Calculated properties

compound & case & method & remark & result \\
\hline
low-density a-InGaZnO$_4$ (ρ = 5.24 g/cm³) & interstitial H (charge 0; as H on metal; nearest metals In at 2.3 Å, Ga at 3.1 Å, In at 3.1 Å, Zn at 3.2 Å and In at 3.2 Å) & LAK on r2SCAN geometries & not checked against measurements; a learned potential made the glass; this form is never the stable one in HSE06 & standard deviation of the full EPR spectrum due to In, Ga and H hyperfine splittings 34.9 mT; square root of the second central moment of the full EPR spectrum due to In, Ga and H hyperfine interactions without the nucleus contributing most 22.8 mT; spin participation ratio (as a fraction of a cell of about 170 atoms) 0.019 \\
amorphous phase of In-Ga-Zn-O with 2:1:2 cation stoichiometry & O vacancy (charge +1; the missing O was bonded to 1 In, 1 Ga and 1 Zn; nearest metals In at 2.1 Å, Zn at 2.2 Å, Ga at 2.5 Å, Zn at 3.4 Å and Zn at 3.5 Å) & r2SCAN & not checked against measurements; a learned potential made the glass; it may ionize in a larger cell; this form is never the stable one in HSE06 & standard deviation of the full EPR spectrum due to In, Ga and H hyperfine splittings 299.4 mT; square root of the second central moment of the full EPR spectrum due to In, Ga and H hyperfine interactions without the nucleus contributing most 22.3 mT; spin participation ratio (as a fraction of a cell of about 160 atoms) 0.056 \\
a-GaZnO (Ga:Zn = 1:2) & interstitial H (charge 0; as H on metal; nearest metals Zn at 1.8 Å, Zn at 1.8 Å, Zn at 2.0 Å, Zn at 2.6 Å and Ga at 2.8 Å) & HSE06 on r2SCAN geometries & not checked against measurements; a learned potential made the glass; the structure isn't a minimum in HSE06; this form is never the stable one in HSE06 & standard deviation of the full EPR spectrum due to In, Ga and H hyperfine splittings 12.7 mT; square root of the second central moment of the full EPR spectrum due to In, Ga and H hyperfine interactions without the nucleus contributing most 0.9 mT; spin participation ratio (as a fraction of a cell of about 160 atoms) 0.054 \\
amorphous Ga-Zn oxide (Ga:Zn = 1:5) & O vacancy (charge +1; the missing O was bonded to 4 Zn; nearest metals Zn at 1.7 Å, Zn at 1.9 Å, Zn at 2.1 Å, Zn at 2.5 Å and Zn at 3.4 Å) & HSE06 on r2SCAN geometries & not checked against measurements; a learned potential made the glass; this form is never the stable one in HSE06 & standard deviation of the full EPR spectrum due to In, Ga and H hyperfine splittings 0.2 mT; square root of the second central moment of the full EPR spectrum due to In, Ga and H hyperfine interactions without the nucleus contributing most 0.1 mT; spin participation ratio (as a fraction of a cell of about 150 atoms) 0.061 \\
amorphous phase of In-Ga-Zn-O with 3:1:2 cation stoichiometry & O vacancy (charge +1; the missing O was bonded to 1 In, 1 Ga and 2 Zn; nearest metals Ga at 2.0 Å, Zn at 2.1 Å, Zn at 2.3 Å, In at 2.6 Å and Ga at 3.3 Å) & r2SCAN & not checked against measurements; a learned potential made the glass; this form is never the stable one in HSE06 & standard deviation of the full EPR spectrum due to In, Ga and H hyperfine splittings 24.2 mT; square root of the second central moment of the full EPR spectrum due to In, Ga and H hyperfine interactions without the nucleus contributing most 10.7 mT; spin participation ratio (as a fraction of a cell of about 170 atoms) 0.075 \\
a-InGaO (In:Ga = 1:5) & O vacancy (charge +1; the missing O was bonded to 3 Ga; nearest metals Ga at 1.7 Å, Ga at 1.9 Å, Ga at 2.3 Å, In at 3.5 Å and Ga at 3.7 Å) & LAK on r2SCAN geometries & not checked against measurements; a learned potential made the glass; this form is never the stable one in HSE06 & standard deviation of the full EPR spectrum due to In, Ga and H hyperfine splittings 53.9 mT; square root of the second central moment of the full EPR spectrum due to In, Ga and H hyperfine interactions without the nucleus contributing most 22.5 mT; spin participation ratio (as a fraction of a cell of about 180 atoms) 0.043 \\
amorphous phase of In-Ga-Zn-O with 1:3:6 cation stoichiometry & interstitial H (charge 0; as H on metal; nearest metals Ga at 1.8 Å, Ga at 2.5 Å, Zn at 2.7 Å, Zn at 3.1 Å and Zn at 3.3 Å) & HSE06 on r2SCAN geometries & not checked against measurements; a learned potential made the glass; this form is never the stable one in HSE06 & standard deviation of the full EPR spectrum due to In, Ga and H hyperfine splittings 22.2 mT; square root of the second central moment of the full EPR spectrum due to In, Ga and H hyperfine interactions without the nucleus contributing most 12.2 mT; spin participation ratio (as a fraction of a cell of about 150 atoms) 0.033 \\
amorphous In-Ga-Zn oxide (In:Ga:Zn = 3:1:1) & interstitial H (charge 0; as H on metal; nearest metals Zn at 1.7 Å, Zn at 2.0 Å, In at 2.9 Å, In at 3.0 Å and In at 3.2 Å) & r2SCAN & not checked against measurements; a learned potential made the glass; the structure isn't a minimum in HSE06; this form is never the stable one in HSE06 & standard deviation of the full EPR spectrum due to In, Ga and H hyperfine splittings 19.4 mT; square root of the second central moment of the full EPR spectrum due to In, Ga and H hyperfine interactions without the nucleus contributing most 10.0 mT; spin participation ratio (as a fraction of a cell of about 170 atoms) 0.036 \\